- monoclinic ZrO₂(1̄11) hydroxylated to 4.5 bridged OH groups/nm², C atom (bonded to 3 H and Ga; C-Ga 2.00 Å; one of 2 alike) of intact adsorbed GaMe3, surface coverage 0.75 nm⁻²: r2SCAN+rVV10 (remark: a bond of the surface opens) length of the shortest carbon–hydrogen bond 1.09 angstrom, length of the longest carbon–hydrogen bond 1.10 angstrom, z − z(top heavy atom of the adsorbate-free surface) 1.4 angstrom
- SrTiO₃ in the perovskite structure with 4 Ca and 4 Zr substituting for Sr and Ti, respectively, per 8 f.u., single stress-free SQS cell, P1, axes a_pc ≤ b_pc ≤ c_pc: DFT-LDA (remark: the same calculation in r2SCAN+rVV10 missed its lab check; the perovskite cell's tilts and polarity may come from its cation order; the cell is polar, so this may be a frozen ferroelectric's response; omits the quantum motion that keeps real SrTiO3 non-polar) soft-mode wavenumber along a 76 cm^-1, soft-mode wavenumber along b 109 cm^-1, polar soft-mode frequency ω_SM along c 109 cm^-1, soft-mode fraction of the ionic dielectric constant along a 0.27, Δε_soft/ε_ion along b 0.10, soft-mode fraction of the ionic dielectric tensor component ε_ion,cc 0.13
- amorphous SiO₂ with 4.1 × 10¹⁴ OH groups/cm², reaction O-H* + (O)2Ta(NMe2)3* → (O)3Ta(NMe2)2* + HNMe2 (later ligand exchange; following O-H* + Ta(NMe2)5 → O-Ta(NMe2)4* + HNMe2 and then O-H* + O-Ta(NMe2)4* → (O)2Ta(NMe2)3* + HNMe2; the grafted Ta is bonded to two O of the surface), 1.45 nm² supercell: r2SCAN+rVV10 (remark: one patch of a glass that a learned potential made) vacuum-aligned highest occupied eigenvalue of the slab in the final state without any gas-phase product -5.72 eV, vacuum-aligned lowest empty level of the slab after reaction and purge of any gaseous product -1.84 eV, outward dipole moment change Δμ per cell after the reaction step, relative to the surface before it, excluding any gas-phase product 0.13 e Å
- Ni_3 on β-Si₃N₄(101̄0) (4.5 NH₂ nm⁻² and 4.5 NH nm⁻²), best structure from the search, no reaction with the substrate: r2SCAN+rVV10 (remark: this method missed its lab check; may include a change of the surface itself; an atom lies within the surface; the flat form isn't level) binding energy per atom relative to isolated adatoms (positive = bound) 1.07 eV, formation energy per metal atom (reference: bulk metal) 2.16 eV, binding energy per atom relative to free atoms (positive = bound) 2.69 eV
- the reaction Rh(C2H4)2(acac)* → Rh(C2H4)(acac)* + C2H4* on Rh(111) precovered with 10.2 O per nm², 1.57 nm² cell, acac: acetylacetonate: rev-vdW-DF2 Rh-C bond length in the transition state (breaking bond) 4.15 angstrom, absolute value of the transition-state imaginary frequency, frozen slab 58 cm^-1, net adsorbate charge at the transition state from Bader analysis 0.74 e, ΔZPE‡ (forward) -0.13 eV
- m-HfO₂, C incorporated on the O sublattice neighboring Ca incorporated on the Hf sublattice, q = -1, S = 1/2, 3-fold coordinated O site with a mean Hf–O distance of 2.08 Å, approximate C1 symmetry: DD-PBE0 on HSE06 geometries total spin-up minus spin-down population of the C atoms 0.71 electrons, total spin-up minus spin-down population of the Ca atoms 0.00 electrons, total spin-up minus spin-down population of the Hf atoms 0.07 electrons, total spin-up minus spin-down population of the O atoms 0.21 electrons
- HfZrO4 (Pc), Ag on Hf's site, polar orthorhombic phase, Hf and Zr in alternate (001) planes, charge +1, spin 1, about C1 symmetry, nucleus: Zr with 7 O at 2.02 to 2.26 Å, 4.37 Å from the atom with the most spin: PBEsol on HSE06 geometries (remark: hardly checked against measurements for such a metal; a lower, rearranged state exists; the isotropic part is numerically unsure by about 3 MHz; the isotropic part lacks core polarization) isotropic hyperfine parameter a for zirconium-91 5.85 MHz
- α-Ga2O3 (R-3c) with W on 6.25% of the Ga sites (2.6×10²¹ cm⁻³), periodic array of neutral dopants, at the undoped r2SCAN lattice: r2SCAN meta-GGA (remark: not checked against measurements) average relative change in lattice parameter for an unconstrained cell 0.602 %, eigenstrain along the c axis 0.433 %, basal-plane strain upon cell relaxation 0.686 %, (Δa/a)/N_dopant 2.32 Å^3, calculated lattice-strain component of ΔE_g upon doping -0.206 eV
- first intermediate in the aqueous cleavage of the Si-Si bond of Si(NH2)3-SiH3 (a cluster model of silicon-rich nitride) by OH⁻, 3 further explicit waters, etchant at 1 mol/L, associative path; at this point: adduct: ωB97M-V/SMD//B3LYP-D4 Si–Si(leaving group) Wiberg bond index 0.68, IAO partial charge of the central Si 1.49 e, leaving-silicon IAO charge 0.07 e, Wiberg bond order (WBO) of the new silicon–oxygen bond 0.50
- amorphous In-Ga oxide (In:Ga = 1:5), O atom (bonded to 1 In and 2 Ga; 3.77 Å from the defect) at an O vacancy (charge 0; the missing O was bonded to 1 In and 2 Ga; nearest metals In at 1.4 Å, Ga at 1.5 Å, Ga at 2.5 Å, In at 3.4 Å and Ga at 3.6 Å): LAK on r2SCAN geometries (remark: such values missed their lab check; a learned potential made the glass) ¹⁷O C_Q 4.10 MHz
- beta-SiC, Na incorporated on the C sublattice, off-site Na, q = +2, total spin moment 1 μ_B: r2SCAN meta-GGA (remark: rough, as an atom is too loosely held to be harmonic) smallest eigenvalue of the on-site force-constant matrix of Na 1.7 eV/Å², intermediate principal value of the onsite force-constant tensor Φ_ii of the sodium atom 6.5 eV/Å², on-site spring constant k_max of sodium in the direction of greatest stiffness 15.5 eV/Å²
- amorphous indium zinc oxide with an atomic In:Zn ratio of 2:1, O atom (bonded to 4 In; 3.03 Å from the defect) at interstitial H (charge -1; as a hydroxyl; nearest metals Zn at 2.5 Å, In at 2.5 Å, Zn at 2.5 Å, In at 2.9 Å and Zn at 3.1 Å): r2SCAN meta-GGA (remark: not checked against measurements; a learned potential made the glass; it may ionize in a larger cell; metals trap two of the electrons, and in HSE06 such forms are almost never as stable as charge +1; without the cell's charged background, about 0.2 eV higher per unit of positive charge; with the core hole its sign may differ) initial-state O 1s core-level shift (CLS) from the mean O binding energy in the defect-free film 0.31 eV, initial-state oxygen 1s core-electron binding energy minus that of the same atom without the defect 0.33 eV
- hexagonal WSe₂ (No. 194), 2H, tensile loading ∥ [101̄0], uniaxial stress state: r2SCAN+rVV10 E_strain at tensile strain ε = 30% 610.0 meV per atom, E_strain at tensile strain ε = 32.5% 678.6 meV per atom
- clean β-Ga₂O₃(010) surface, surface Ga atom (bonded to 3 O, and to Mo of the adsorbate; level with the adsorbate-free surface's top heavy atom) beside intact adsorbed Mo(CO)6, surface coverage 0.73 nm⁻²: r2SCAN on r2SCAN+rVV10 geometries (remark: the surface is metastable, as it has a lower form) ground-state partial charge on Ga from Bader analysis 1.63 e, Bader charge of Ga with the core hole (hole charge included) 1.80 e
- Si-site C near the boundary between SiO₂ and polar-face 4H-SiC, C-face (0001̄) 4H-SiC/a-SiO₂ interface 2, site 1.3 Å into the SiO₂, bonded to 4 O: HSE06 hybrid DFT (remark: one site in one model; shallow levels aren't counted; includes a wider rearrangement of the stack; involves a charge that breaks a bond of the interface's own) equilibrium defect charge at E_F − E_V = 0, referenced to the 4H-SiC valence band 2 e, q(E_F = E_C), 4H-SiC -2 e
- ferroelectric Pca2_1 ZrO₂(111) film sandwiched between Ru(0001) electrodes under short-circuit conditions, 6 cation planes thick, hcp Ru strained to fit the film, abrupt single-domain model, polarization counted from cubic fluorite, with 1/2 O removed and 1/2 F added for each outermost cation at its top interface, polarized away from the top interface: r2SCAN+rVV10 (remark: not checked against measurements) out-of-plane E-field in the film (negative if depolarizing) 3.1 MV/cm